compound, space group, method, result
In9La2Sr, "P4/mmm, #123", DFT (r2SCAN), dNN(La–In) 3.36 angstrom; shortest In–In distance 3.37 angstrom; dNN(Sr–In) 3.38 angstrom
W3Nb4, "Cm, #8", DFT (r2SCAN), shortest W–W distance 2.75 angstrom; dNN(Nb–W) 2.77 angstrom
Ti2Rh, Cmcm, DFT (r2SCAN), dNN(Ti–Rh) 2.68 angstrom
CuCoZr4P2, "Pm, #6", DFT (r2SCAN), dNN(Cu–P) 2.33 angstrom; dNN(Co–P) 2.34 angstrom; dNN(Zr–Co) 2.63 angstrom; dNN(Zr–P) 2.68 angstrom
ordered Ba0.8Sr0.2, "R-3m, #166", DFT (r2SCAN), dNN(Ba–Sr) 4.37 angstrom
NbV3W2, Cmmm, DFT (r2SCAN), dNN(V–W) 2.64 angstrom; dNN(Nb–V) 2.69 angstrom
CsKLiCl3, Cmcm, r²SCAN+rVV10, dNN(Li–Cl) 2.32 angstrom; dNN(K–Cl) 3.00 angstrom; dNN(Cs–Cl) 3.47 angstrom
Pt5NiCo4, "P4/mmm, #123", DFT (r2SCAN), dNN(Co–Pt) 2.63 angstrom; dNN(Ni–Pt) 2.64 angstrom